First-principles data

W2CrMoN4 (space group P-3m1) (1 + 1 superlattice) was studied in DFT (PBE) (remark: doubtful: it includes the strain energy of another functional's geometry), where its E_form equals -0.36 eV per atom. chlorargyrite (AgCl) was studied in PET-MAD-S 1.6+D3(BJ) (machine-learned potential), where its E_form equals -0.66 eV per atom. Experimentally, it has a formation enthalpy of -127.07 kJ/mol (298.15 K). Within AM05, Sn2GeSiO8 (space group I-4) (remark: doubtful: it includes the strain energy of another functional's geometry) is found to have an E_form of -1.69 eV per atom. Within SevenNet-l3i5 (machine-learned potential), ordered SrMg0.5Zn0.5F4 (space group P4/mmm) (2/2 SL) is found to have an E_form of -3.30 eV per atom. AuPd (space group P-6m2) was studied in AM05 (remark: doubtful: it includes the strain energy of another functional's geometry), where its E_form equals 0.00 eV per atom. Within DFT (PBEsol), TlKOSe (space group Pmm2) is found to have an E_form of -0.71 eV per atom. Within DFT (PBEsol), MoNbCSi (space group P3m1) is found to have an E_form of -0.26 eV per atom. Ti4Al2BiSb (space group Pmm2) (2 + 2 superlattice) was studied in DFT-LDA, where its E_form equals -0.22 eV per atom. Within SevenNet-l3i5 (machine-learned potential), NbO2F (space group P4/mmm) is found to have an E_form of -2.62 eV per atom. Within r2SCAN+rVV10, ordered Mo0.5W0.5GeSi (space group P4mm) (1/1 SL) (remark: doubtful: it includes the strain energy of another functional's geometry) is found to have an E_form of -0.19 eV per atom. CrW2NbP2 (space group P4mm) was studied in DFT (PBE), where its E_form equals -0.27 eV per atom. Zr2CSe MAX phase was studied in MACE-MPA-0 (machine-learned potential), where its E_form equals -1.20 eV per atom.